Computed values

Within r²SCAN with HSE06 band edges, Ru on a ZnS(001) substrate (remark: this method failed a lab check: a barrier's change between two contacts on one III–V crystal; this method failed a lab check: a barrier's change between two nitrides or other such compounds on Si or Ge) is found to have an electron barrier of 1.37 eV and a hole barrier of 1.99 eV. tetragonal MgF2(110) on zircon-type ZrSiO4(100) was studied in r²SCAN+rVV10 with HSE06 band edges, where its valence offset (film less substrate) equals -1.63 eV and its conduction offset (film less substrate) equals 1.51 eV. Within r²SCAN+rVV10, the 1L GaSe/TaSe2 interface is found to have a unrelaxed work of separation of 0.249 J/m², a spacing of 3.48 Å, a work function of the contact of 5.61 eV and a change of vacuum level on adding the sheet of -0.233 eV. Within r²SCAN+rVV10 with HSE06 band edges, TiO2(112) [I41/amd] on cubic GaAs(110) is found to have a valence offset (film less substrate) of -3.42 eV and a conduction offset (film less substrate) of -1.13 eV. Within r²SCAN+rVV10, Fm-3m CeO2(110) on I-42d CuAlSe2(110) is found to have a work of separation of 1.76 J/m², a shortest distance across of 1.75 Å and an interface dipole of -1.90 eV. fcc Pt(110) grown on orthorhombic NdGaO3(001) was studied in r²SCAN+rVV10, where its shortest distance across equals 2.00 Å and its interface dipole equals 0.144 eV. Within r²SCAN with HSE06 band edges, TiGe2 on an InGaP2(110) substrate (remark: this method failed a lab check: a barrier's change between two contacts on one III–V crystal; this method failed a lab check: a barrier's change between two nitrides or other such compounds on Si or Ge) is found to have an electron barrier of 0.698 eV and a hole barrier of 1.04 eV. Within r²SCAN+rVV10 with HSE06 band edges, an orthorhombic NiGe(101)/cubic CdF2(111) Schottky contact (remark: this method failed a lab check: a barrier's change between two metals on one substrate) is found to have an electron barrier of 0.427 eV and a hole barrier of 4.80 eV. rhombohedral KLaO2(10-14) grown on orthorhombic GeAsSe(001) was studied in r²SCAN+rVV10, where its work of separation equals 0.358 J/m², its shortest distance across equals 3.29 Å and its interface dipole equals -0.699 eV. P42/mnm RuO2(100) on Fm-3m Cu(100), fit 4 was studied in r²SCAN+rVV10, where its work of separation equals 1.96 J/m², its shortest distance across equals 1.94 Å and its contact potential equals 1.17 eV. Within r²SCAN+rVV10, β-PbF2(111) grown on rhombohedral Al2O3(0001) is found to have a work of separation of 1.46 J/m², a shortest distance across of 1.79 Å and an interface dipole of -0.204 eV. trigonal Ti6O(0001) grown on cubic GaSb(111)A was studied in r²SCAN+rVV10 (remark: this method failed a lab check: work of separation), where its work of separation equals 2.76 J/m². rhombohedral ZnPdF6(0001) grown on rhombohedral Al2O3(0001), lattice match 2 was studied in r²SCAN+rVV10, where its work of separation equals 1.97 J/m², its shortest distance across equals 1.92 Å and its interface dipole equals 1.82 eV. Within r²SCAN+rVV10 with HSE06 band edges, Fm-3m SrF2(110) on I-42d MgGeP2(100) is found to have a valence offset (film less substrate) of -3.97 eV and a conduction offset (film less substrate) of 3.02 eV. Within r²SCAN with HSE06 band edges, ZrC on a CdSe(0001) substrate (remark: this method failed a lab check: a barrier's change between two contacts on one III–V crystal; this method failed a lab check: a barrier's change between two nitrides or other such compounds on Si or Ge) is found to have an electron barrier of -0.453 eV and a hole barrier of 1.87 eV. Within r²SCAN+rVV10 with HSE06 band edges, a fcc Au(100)/rhombohedral NaYS2(10-14) Schottky contact, lattice match 2 (remark: this method failed a lab check: a barrier's change between two metals on one substrate) is found to have an electron barrier of 1.23 eV and a hole barrier of 1.95 eV.